First-principles data

HSE predicts that FeO3Pt [Cmmm, orthorhombic] has a maximum local spin moment of 3.716 Bohr magnetons. PBEsol+SOC gives C14H16Cu2N8S4 [P-1] (at 2 GPa) a maximum local spin moment of 0.417 Bohr magnetons and a maximum absolute site-resolved orbital moment m_orb of 0.022 Bohr magnetons. GGA-PBEsol predicts that FeMgSn [P4/nmm, tetragonal] (spins up-down-up-down) has a maximum local spin moment of 2.102 Bohr magnetons, an energy relative to the FM-initialized state of 79.29 meV per Fe atom and a DOS near EF (about ±0.4 eV) of 0.867 states/eV per atom. HSE predicts that Cl6InKTiTl [R3, rhombohedral] (+2% biaxial strain in the (11-20) plane, other dimensions held) has a maximum local spin moment of 0.880 Bohr magnetons, an E(ε) − E(0) of 1.428 meV/atom and a mean biaxial stress (tension positive) of 0.562 GPa. r²SCAN gives Ni2GeO4 [Fd-3m] (-3% uniaxial strain along [110]) a maximum local spin moment of 1.658 Bohr magnetons, an E(ε) − E(0) of 7.119 meV/atom and a σ_uniaxial (tensile > 0) of -7.443 GPa. Experiment gives unstrained Ni2GeO4 (cubic, Fd-3m) an ordered moment of 2.2 μB (for Ni, 4.2 K). HSE predicts that CoPrSi [P4/nmm, tetragonal] has a maximum local spin moment of 1.908 Bohr magnetons. GGA-PBEsol gives LiO3U [R-3c, rhombohedral] (remark: doubtful) a maximum local spin moment of 0.847 Bohr magnetons. rSCAN gives CoCuF6Rh [P312, trigonal] a maximum local spin moment of 2.667 Bohr magnetons.